## interstitial O near the interface of amorphous HfO2 on amorphous In2O3, 3.0 Å into the amorphous HfO2 from interface 2, bonded to 3 Hf + 1 O at charge 0, bonded to 3 Hf at charge -2
HSE06 hybrid DFT results
remark: one site in one model; a metastable level; this method missed its lab check
thermodynamic transition level ε(-1/-2) relative to the valence band maximum of amorphous In2O3: 1.37 eV
EC − Et (-1/-2, a-In2O3): 0.67 eV
thermodynamic transition level ε(-1/-2) relative to the valence band maximum of amorphous HfO2: 1.39 eV
EC − Et (-1/-2, a-HfO2): 4.17 eV